DFT results

Task: estimate the HSE06 result for the O–O complex (O_N–O_N) in wurtzite aluminum nitride (P63mc, hexagonal) (charge +1, spin 1/2, about Cs symmetry, nucleus: Al with 4 N at 1.88 to 1.90 Å, 5.3 Å from the atom with the most spin) (remark: this charge is never the stable one; the isotropic part lacks core polarization).
Answer: isotropic ²⁷Al hyperfine coupling a 41.5 MHz and axial ²⁷Al hyperfine coupling b (A∥ = a + 2b) 2.06 MHz

Task: estimate the r2SCAN result for Zn in an interstitial position (Zn_i) in luzonite Ga0.75Al0.25As (ordered phase of the alloy).
Answer: Bader charge of the Zn atom (defect charge +2) 0.64 e

Task: estimate the ωB97X-D3(BJ) result for the transition state of the gas-phase abstraction Ta(CH3)3Cl2 + Cl → Ta(CH2)(CH3)2Cl2 + HCl (doublet path).
Answer: C-H distance (breaking bond) 1.35 Å, C-H Mayer bond order (breaking bond) 0.44, Cl-H distance (forming bond) 1.50 Å and Cl-H Mayer bond order (forming bond) 0.53

Task: estimate the LAK on r2SCAN geometries result for an In atom (bonded to 6 O; 3.74 Å from the defect) at an O vacancy holding one H (charge -1; as H on metal; the missing O was bonded to 3 In and 1 Zn; nearest metals In at 2.1 Å, In at 2.1 Å, In at 2.4 Å, Zn at 2.4 Å and Zn at 3.0 Å) in amorphous InGaZnO4 (remark: such values missed their lab check, which had only other elements; a learned potential made the glass; it may ionize in a larger cell; metals trap two of the electrons, and in HSE06 such forms are almost never as stable as charge +1).
Answer: quadrupole coupling C_Q of ¹¹⁵In -195 MHz

Task: estimate the ωB97X-D3(BJ) result for the reactant complex of the gas-phase protolysis MoH2(EtCp)2 + CH3OH → MoH2(CH3O)(EtCp) + EtCpH (singlet; EtCpH: 1-ethylcyclopentadiene).
Answer: Mo-C distance (bond that the reaction breaks) 2.23 Å, Mo-C Mayer bond order (bond that the reaction breaks) 2.41, H-O distance (bond that the reaction breaks) 0.98 Å, H-O Mayer bond order (bond that the reaction breaks) 0.93, Mo-O distance (bond that the reaction forms) 3.66 Å and Mo-O Mayer bond order (bond that the reaction forms) 0.00

Task: estimate the RPBE result for a single copper adatom at a close-packed step of Ni(100).
Answer: distance to the nearest Ni atom (at the step's foot) 2.45 Å, Bader charge (at the step's foot) 0.04 e and magnitude of its Hirshfeld spin moment (at the step's foot) 0.01 μB

Q: What does rev-vdW-DF2 give for an ordered monolayer of the carboxylic acid C3H6O2 (R-COOH → RCOO* + H*, R = ethyl, H* on a surface anion) on adsorbate-free rutile-type SnO2(110) (remark: this kind of calculation missed its lab check; sensitive to the slab's thickness; at one density or more, not every molecule is bonded to the surface; at one density or more, protons moved, so the layer isn't quite the equation's product)?
A: The packing density with the lowest energy per molecule (out of 2.33, 3.11 and 4.66) is 2.33 molecules/nm².

Q: What does rev-vdW-DF2 give for the band of the bend of CH bonded to two C and Hf (the 5th highest in wavenumber of 7 such; one mode per cell) at the reacting site after the step O-H* + Hf(MeCp)2Me(OMe) → O-Hf(MeCp)Me(OMe)* + MeCpH on hydroxylated α-cristobalite SiO2(101) (single silanols, 4.9 OH/nm²) (computational cell 1.6 nm² in area) (remark: such values missed their lab check in r2SCAN+rVV10; the product may have lower forms)?
A: The harmonic wavenumber is 884 cm-1.

Task: estimate the r2SCAN ΔSCF on r2SCAN+rVV10 geometries result for a Hf atom (bonded to 4 N) of intact adsorbed Hf(NEtMe)4 on bare W(110) (coverage 0.67 per nm²) (remark: not checked against measurements; less sure for a transition metal in a compound).
Answer: core-level Hf 4f7/2 binding-energy shift (relative to Hf bonded to 4 N in gaseous Hf(NEtMe)4, after adding the adsorbate-free surface's work function) -0.05 eV, initial-state part of the Hf 4f7/2 shift (relative to Hf bonded to 4 N in gaseous Hf(NEtMe)4, after adding the adsorbate-free surface's work function) 2.31 eV and final-state (screening) part of the Hf 4f7/2 shift (relative to Hf bonded to 4 N in gaseous Hf(NEtMe)4, after adding the adsorbate-free surface's work function) -2.36 eV

Q: What does PBEsol on HSE06 geometries give for a Nb-for-Ga substitution (Nb_Ga) in zinc-blende gallium phosphide (charge +1, spin 1/2, about D2d symmetry, nucleus: Ga with 4 P at 2.35 to 2.41 Å, 3.88 Å from the atom with the most spin, mean of 4 alike)?
A: The net spin on the atom (in its Voronoi cell) is 0.000 electrons.

Q: What does LAK on r2SCAN geometries give for an O atom (neighbours Ga at 1.83 Å (which has 4 O), Zn at 1.89 Å (3 O), Zn at 2.06 Å (4 O); 3.32 Å from the defect) at an O vacancy (charge 0; the missing O was bonded to 2 Ga and 1 Zn; nearest metals Ga at 1.2 Å, Ga at 1.5 Å, Zn at 2.7 Å, Ga at 3.5 Å and Zn at 3.6 Å) in amorphous oxide of Ga and Zn in the atomic ratio 2:1 (remark: such values missed their lab check; a learned potential made the glass; includes a lasting rearrangement of the glass)?
A: The quadrupole coupling C_Q of ¹⁷O is 5.10 MHz and the field-gradient asymmetry η is 0.60.

Q: What does HSE06 on r2SCAN geometries give for an O atom (bonded to 4 Zn; 2.79 Å from the defect) at an O vacancy (charge +2; the missing O was bonded to 1 Ga and 3 Zn; nearest metals Ga at 2.1 Å, Zn at 2.3 Å, Zn at 2.4 Å, Zn at 2.5 Å and Zn at 3.2 Å) in amorphous oxide of Ga and Zn in the atomic ratio 1:2 (remark: such values missed their lab check; a learned potential made the glass)?
A: The quadrupole coupling C_Q of ¹⁷O is -1.92 MHz.

Task: estimate the HISS result for an Au-for-Ga substitution (Au_Ga) in CuAu-I ordered In0.5Ga0.5As (P-4m2, tetragonal) (total magnetic moment 0 μB for q = 0 and 1 μB for q = -1) (remark: the spin is unsure; this method missed its lab check).
Answer: transition level above valence band (0/-1) 0.35 eV and transition level below conduction band (0/-1) 0.60 eV

Task: estimate the rev-vdW-DF2 result for the reaction Rh(CH2CHCH2)* → Rh* + CH2CHCH2* on Si-terminated MnP-type RhSi(011) (axes b < a < c) precovered with 15.2 Si per nm² (slab area 1.58 × 10⁻¹⁴ cm² per cell) (remark: this method missed its lab check on clean surfaces' barriers; the saddle has no imaginary mode on a rigid slab; the surface itself rearranges; the clean surface's value is doubtful).
Answer: energy of the transition state less that on the clean surface, both relative to the gas -1.19 eV

Task: estimate the LAK on r2SCAN geometries result for a Ga atom (bonded to 5 O at 1.86 to 2.02 Å) (the highest in coupling of 3 such) in amorphous In-Ga oxide (In:Ga = 1:5) (defect-free, quenched sample 7) (remark: such values missed their lab check; a learned potential made the glass).
Answer: quadrupole coupling C_Q of ⁷¹Ga 13.4 MHz

Q: What does ωB97M-V/SMD//B3LYP-D4 give for the second intermediate in Al–As bond cleavage of AlCl2(H2O)-AsH2 (AlAs cluster model) by HCl in water (3 further explicit waters, etchant at 1 mol/L, its parts already together, a path on which the metal first binds the new group; at this point: with the bond whole and a new group other than water on the metal)?
A: The Al-As Wiberg bond order (bond to the leaving group) is 0.45, the intrinsic atomic orbital charge on the central Al is 0.97 e and the intrinsic atomic orbital charge on the leaving As is 0.29 e.

Q: What does LAK on r2SCAN geometries give for an In atom (bonded to 5 O; 3.53 Å from the defect) at interstitial H (charge -1; as H on metal; nearest metals In at 1.8 Å, In at 1.9 Å, Zn at 2.2 Å, Zn at 3.5 Å and In at 3.5 Å) in amorphous oxide of In and Zn in the atomic ratio 5:1 (remark: such values missed their lab check, which had only other elements; a learned potential made the glass; usually not the lowest form at this charge; the sign means little, as η is near 1)?
A: The quadrupole coupling C_Q of ¹¹⁵In is -119 MHz.

Q: What does RPBE on rescaled r2SCAN geometries give for the C-S pair (interstitial C and S on Ru's site) in Ru (P63/mmc) (96-site supercell, 3.68 Å apart, sharing no host neighbours, C beside 6 Ru) (remark: not checked against measurements; the interaction reaches far, so further shells and periodic images may matter)?
A: The binding energy (positive if they attract) is 0.216 eV.

Task: estimate the rev-vdW-DF2 result for the reaction Ni(CH2CHCH2)(Cp)* → Ni(CH2CCH2)(Cp)* + H* on Ni-terminated δ-Ni2Si(100) (axes b < a < c) precovered with 4.8 I per nm² (1.05 nm² cell) (remark: the barrier may be too high, as the path starts above the reactants' lowest state; the layer rearranges into a higher form than its reference, and a lower one may exist; a lower path may have been missed).
Answer: C-H distance in the transition state (breaking bond) 1.86 Å, magnitude of the transition state's imaginary frequency (rigid slab) 649 cm-1, net Bader charge on the adsorbate in the transition state -0.05 e and zero-point correction to the forward barrier -0.18 eV

Task: estimate the r2SCAN+rVV10 result for the etch step I(g) → I (on its neighbour Ge), with the surface's Ge-Ge parted (the first reaction of I• near the Ge-Ge back bond of (*Ge)GeI3; once the site has reacted with 2 HI) on Ge(111), with one H on each top Ge atom (1.25 nm² cell) (remark: its electronic state is in doubt).
Answer: length of the new Ge-I bond in the product 2.60 Å

Task: estimate the r2SCAN with HSE06 band edges result for Ni in an interstitial position (Ni_i) in rhombohedral lanthanum aluminate (remark: a lower state may be missing; such peaks were too low in GaN).
Answer: emission peak if radiative (electron capture at charge +2) 1.57 eV

Q: What does HSE06 give for Zn migration by the interstitial mechanism in BN (F-43m) (path: the lowest for long-range travel, charge 0) (remark: not checked against measurements)?
A: The migration barrier is 4.12 eV, the migration volume (positive if pressure raises the barrier) is -1.8 Å³, the slope of the migration barrier with tensile biaxial strain in the (001) plane (minimum over orientations) is -1 meV/%, the slope of the migration barrier with tensile biaxial strain in the (001) plane (maximum over orientations) is 108 meV/%, the slope of the migration barrier with tensile strain under uniaxial stress along [110] (minimum over orientations) is -135 meV/% and the slope of the migration barrier with tensile strain under uniaxial stress along [110] (maximum over orientations) is 240 meV/%.

Q: What does TASK give for interstitial H near SiO2 on Si-strained Si0.75Ge0.25(001) (d = 1.0 Å from interface 2 into a-SiO2, bonding: 1 O (q = +1), 1 Si (q = -1)) (remark: one site in one model; the same calculation in HSE06 missed its lab check)?
A: The transition level above valence band of Si0.75Ge0.25 (+1/-1) is 0.29 eV.

Q: What does RPBE//rev-vdW-DF2 give for the reaction Al(CH3CH(CH2)CH3)2* → Al(CH3CH(CH2)CH3)* + CH3CH(CH2)CH3* on Al/Cu-terminated η2-CuAl(001) (axes b < c < a) (remark: this method puts whole depositions too far uphill)?
A: The reaction energy (each species adsorbed separately) is -0.55 eV.

Task: estimate the RPBE//rev-vdW-DF2 result for the reaction Mo((CH3)3CN)2Cl2* → Mo(CH3C(CH2)(CH3)N)((CH3)3CN)Cl2* + H* on Mo(110) precovered with 11.4 H per nm² (slab area 1.75 × 10⁻¹⁴ cm² per cell).
Answer: activation barrier from the adsorbed reactant 1.04 eV, energy of the transition state relative to the gas-phase reactant 0.16 eV and energy of the transition state less that on the clean surface, both relative to the gas 1.62 eV

Task: estimate the r2SCAN result for WC (P-6m2) (WC-type structure, in shear on (11-20) along [0001], other stresses relaxed).
Answer: volume change (at 21% shear strain) 3.6 %, volume change (at 24.5% shear strain) 4.8 % and volume change (at 28% shear strain) 6.0 %

Task: estimate the r2SCAN+rVV10//rev-vdW-DF2 result for H abstraction from BH3* forming BH2* and H* on Rh(211) functionalized with 1.7 acac per nm² (1.78 nm² cell, acac: acetylacetonate) (remark: the same calculation in rev-vdW-DF2 missed its lab check on clean surfaces' barriers; the slab's lower magnetic state isn't used; the clean surface's cell may differ in width).
Answer: energy of the transition state less that on the clean surface, both relative to the gas -0.14 eV

Task: estimate the PBEsol on HSE06 geometries result for Ga on Zr's site next to Ga on Zr's site in monoclinic ZrO2 (P21/c) (charge -1, spin 1/2, about C1 symmetry, nucleus: Zr with 7 O at 2.03 to 2.29 Å, 2.2 Å from the atom with the most spin) (remark: this charge is never the stable one; the isotropic part is numerically unsure by about 3 MHz; the isotropic part lacks core polarization).
Answer: isotropic ⁹¹Zr hyperfine coupling a 1.03 MHz

Task: estimate the rev-vdW-DF2 result for the reaction Si2H6* + I* → SiH3SiH2* + HI* on Si-terminated NbSi2(10-12) precovered with 5.2 I per nm² (1.53 nm² cell) (remark: this method missed its lab check on clean surfaces' barriers; the barrier may be too high, as the path starts above the reactants' lowest state; the layer rearranges into a higher form than its reference, and a lower one may exist; it binds differently on the clean surface; the clean surface's value is doubtful).
Answer: energy of the transition state less that on the clean surface, both relative to the gas 2.69 eV

Task: estimate the RPBE//r2SCAN+rVV10 result for the reaction O-H* + SiH3Cl → O-SiH3* + HCl (first ligand exchange) on α-Al2O3(0001) hydroxylated to 15.3 bridging OH/nm² (simulation box cross-sectional area: 1.37 nm2) (remark: not checked against measurements).
Answer: adsorption energy before reaction (negative if bound) 0.13 eV, reaction energy (from the separated reactants to the separated products) 0.51 eV and reaction energy (from the separated reactants to the separated products, at the best site found) 0.28 eV

Q: What does LC-ωPBE-D3(BJ)/SMD//B3LYP-D4 give for the aqueous cleavage of the Sc-O bond of Sc(OH)2(H2O)-OSc(OH)2(H2O) (a cluster model of Sc2O3) by acid hydrolysis with H3O⁺ (3 further explicit waters, etchant at 1 mol/L, hydrolysis) (remark: this method missed its lab check; the metal has fewer neighbors than in many solids, so may react far more easily than its film; the metal may hold too few waters; ωB97M-V's barriers on metals are below measured ones; forms with a further bridge, which can be much lower, were left out)?
A: The Gibbs energy barrier at 25 °C (largest rise from the reactants or any minimum reached first) is 45.4 kJ/mol and the log10 of the Eyring rate per bond in s⁻¹ (25 °C, 1 mol/L of etchant) is 4.8.

Q: What does HSE06 give for a Ga DB backed by three N atoms near the interface of SiO2 with the polar faces of GaN (0.7 Å into the GaN from interface 1, the Ga face, (0001), of GaN against SiO2, total charge 0, reaction: among the atoms of Ga-F + H2O, a step that breaks Ga-F, Ga-O and Ga-O and forms Ga-O, Ga-O and Ga-F) (remark: one path at one site in one model; not checked against measurements)?
A: The energy of the initial state relative to the neutral passivated site alone and H2O in the gas is 0.05 eV and the energy of the final state relative to the neutral passivated site alone and H2O in the gas is -1.42 eV.